First-principles data

Q: What does PBE give for the LaTiTaO6(11-20) surface (P312) (7.9-Å-thick slab)?
A: The mean nearest-neighbour distance is 1.955 Å, the slab thickness d between the centres of the outermost atoms is 7.045 Å and the smallest interatomic separation is 1.784 Å.

Q: What does HSE06 give for a sheet of ZrSnS4 (P2/m) (3 layers)?
A: The VBM depth below vacuum is 7.17 eV.

Task: estimate the LDA result for CsKGeF6 (P3m1) (remark: doubtful: it relaxed to a cell whose proportions differ from the given one's by over 8%).
Answer: atomic volume 15.0 Å^3/atom

Task: estimate the PBE result for the TaNbC2(11-20) surface (P-6m2) (11.0-Å-thick slab).
Answer: N(E) within ~0.2 eV of EF 0.314 states/eV per atom

Q: What does r²SCAN+rVV10 give for GeSb2S2Te2 (R3m)?
A: The reciprocal of the direction-averaged inverse hole effective mass is 0.688 m₀.

Q: What does HSE06@PBE give for the (11-20) surface of wurtzite ZnS (P63mc) (5.8 Å film)?
A: The VBM depth below vacuum is 7.04 eV.
In the lab, ZnS (phase not stated) shows an ionisation energy of 7.5 eV.

Task: estimate the PET-OMat-S (machine-learned potential) result for the ST12 Ge(001) surface (H-passivated thin film, t = 7.1 Å).
Answer: surface energy referenced to the bulk and molecular H2 0.361 J/m2

Task: estimate the PBE result for CuInAl4S8 (R3m).
Answer: a 7.174 Å and c lattice constant 17.78 Å

Q: What does PBEsol give for the CoFe(110) surface (Pm-3m) (11.9-Å-thick slab)?
A: The net magnetization is 2.22 μ_B/atom.

Task: estimate the PBEsol result for the AgBiPI(11-20) surface (R3m) (8.1-Å-thick slab).
Answer: EA 4.21 eV

Q: What does PBEsol give for nickel at the cobalt position in HfCo2 (Fd-3m) (site fraction 1/16) (remark: doubtful)?
A: The total spin moment ms of the cell is 5.938 Bohr magnetons.

Task: estimate the r2SCAN result for AlGa (P4/mmm).
Answer: calculated VBM–CBM gap 0.00 eV

Q: What does WC give for the L21 VCo2Al(110) surface (4.0-Å-thick slab)?
A: The N(E) within ~0.2 eV of EF is 1.242 states/eV per atom and the largest on-site spin moment is 0.009 Bohr magnetons.

Task: estimate the SevenNet-0 (machine-learned potential) result for the (001) surface of Ni2Ge (Pnma) (14.6 Å film).
Answer: surface formation energy 1.42 J/m2

Q: What does PBEsol give for t-HfO2?
A: The electron effective mass m* is 0.84 m₀.

Task: estimate the PET-MAD-S 1.6 (machine-learned potential) result for Hf6Al2CN (C2/m).
Answer: E_f -0.86 eV atom⁻¹

Task: estimate the PBE result for neutral antisite aluminum on the yttrium sublattice (site 1 of 2) in YAlO3 (R3) (40-site supercell).
Answer: avg. 1NN radial relaxation around the defect (+ outward, − inward) -0.199 Å and largest displacement of a host atom 0.240 Å

Task: estimate the PBEsol result for a (10-10) slab of CdSe (approximately 15 Å thick, with S on the outermost Se sites).
Answer: EA 4.74 eV

Task: estimate the PBE result for scandium at the niobium position in Nb2WMo (P2/m) (x_Sc = 25%).
Answer: N(E) within ~0.4 eV of EF 0.955 states/eV per atom

Task: estimate the PET-OMat-S (machine-learned potential) result for Ge substituting for In in a sheet of InGa3Se4 (1 in 4).
Answer: substitutional energy 0.71 eV

Q: What does MACE-MPA-0 (machine-learned potential) give for ZnCdIn2Al2O8 (Imm2)?
A: The E_f is -2.10 eV atom⁻¹.

Task: estimate the LAK result for gold at the ruthenium position in GdRu2Si2 (I4/mmm) (x_Au = 25%).
Answer: N(E) within ~0.4 eV of EF 0.421 states/eV per atom, spin polarization near EF -0.64 %, total spin moment ms of the cell 14.23 Bohr magnetons and largest on-site spin moment 6.764 Bohr magnetons

Task: estimate the PBE result for PtNiSi2 (Pmn2_1).
Answer: E_f -0.55 eV atom⁻¹

Task: estimate the PBE result for the MoPt2-type VNi2(001) surface (11.3-Å-thick slab).
Answer: workfunction 4.88 eV